Calculated properties

- NiPtSi2 (P2_1/m, No. 11), (001) surface plane, outermost layer Si, subsurface Pt: DFT-r2SCAN mean in-plane tensile surface stress 1.7 N/m
- Co2Ga2Sn (P-3m1), (0001) surface, ending in Ga over Co: DFT-r2SCAN mean in-plane tensile surface stress 1.5 N/m
- cubic HfO2 (Fm-3m, No. 225), (111) surface plane, outermost layer O, subsurface Hf: DFT-r2SCAN mean in-plane tensile surface stress 5.9 N/m
- PdAu4 (C2/m, No. 12), (110) surface plane, outermost layer Au, subsurface Au and Pd: DFT-r2SCAN mean in-plane tensile surface stress 1.5 N/m
- Ca6Sn2Ge (P-62m, No. 189), (10-10) surface plane, outermost layer half a layer of Ca2Ge, subsurface Ca: DFT-r2SCAN mean in-plane tensile surface stress 0.5 N/m
- Sc8CoCu2 (C2/m), (001) surface, ending in Sc over Sc and Cu: DFT-r2SCAN mean in-plane tensile surface stress 1.1 N/m
- NbAu (Cmme, No. 67), (111) surface plane, outermost layer Au, subsurface Nb: DFT-r2SCAN mean in-plane tensile surface stress 1.7 N/m
- Nd2Ni2In (P4/mbm, No. 127), (100) surface plane, outermost layer half a layer of In, subsurface Ni: DFT-r2SCAN mean in-plane tensile surface stress 0.8 N/m
- AgNbO(SeO3)2 (Cmcm, No. 63), (110) surface plane, outermost layer O, subsurface half a layer of Ag, Se and 3 O: r2SCAN+rVV10 mean in-plane tensile surface stress -0.6 N/m
- RbGdSe2 (R-3m, No. 166), (0001) surface plane, outermost layer half a layer of Rb, subsurface Se: r2SCAN+rVV10 mean in-plane tensile surface stress 0.0 N/m
- Ba3Mg7In4 (C2/m, No. 12), (001) surface plane, outermost layer half a layer of Mg, subsurface Mg and Mg: DFT-r2SCAN mean in-plane tensile surface stress 0.5 N/m
- CdZn3Se4 (P-4m2), (001) surface, ending in half a plane of Zn over Se, Zn, Se and Cd: r2SCAN+rVV10 mean in-plane tensile surface stress -0.1 N/m
- Ba4RhO6 (R-3c, No. 167), (02-21) surface plane, outermost layer half a layer of Ba2Rh, subsurface O: DFT-r2SCAN mean in-plane tensile surface stress 0.8 N/m
- LaGeS3 (P21/c), (010) surface, ending in half a plane of S over half a plane of S, La, Ge, S, S, Ge, La and 2 S: DFT-r2SCAN mean in-plane tensile surface stress 0.0 N/m
- ThAu2 (P6/mmm, No. 191), (10-11) surface plane, outermost layer Au, subsurface Th: DFT-r2SCAN mean in-plane tensile surface stress 1.0 N/m
- LaTiAsO2 (Cmcm, No. 63), (112) surface plane, outermost layer O, subsurface La: DFT-r2SCAN mean in-plane tensile surface stress 1.0 N/m
- rutile TaO2, (001) surface plane, outermost layer half a layer of TaO2, subsurface TaO2: DFT-r2SCAN mean in-plane tensile surface stress 2.2 N/m
- Cu3Au-type ZrPt3, (110) surface plane, outermost layer half a layer of Pt, subsurface ZrPt: DFT-r2SCAN mean in-plane tensile surface stress 1.7 N/m
- ZrTiAs (I4/mmm, No. 139), (103) surface plane, outermost layer half a layer of Ti, subsurface As: DFT-r2SCAN mean in-plane tensile surface stress 2.3 N/m
- Ba2Sr6Ca3 (R-3m, No. 166), (0001) surface plane, outermost layer Sr, subsurface Ba: DFT-r2SCAN mean in-plane tensile surface stress 0.1 N/m
- Y4CON2 (I4/mmm, No. 139), (101) surface plane, outermost layer half a layer of YO, subsurface YN: DFT-r2SCAN mean in-plane tensile surface stress 0.5 N/m
- Nd2BiN (P4/nmm, No. 129), (100) surface plane, outermost layer Nd2BiN, subsurface Nd2BiN: r2SCAN+rVV10 mean in-plane tensile surface stress 1.5 N/m
- La3SnO3 (C2/m, No. 12), (010) surface plane, outermost layer La3SnO3, subsurface La3SnO3: DFT-r2SCAN mean in-plane tensile surface stress -0.3 N/m
- MgCu2-type YNi2, (100) surface plane, outermost layer half a layer of Y, subsurface 2 Ni: DFT-r2SCAN mean in-plane tensile surface stress 1.9 N/m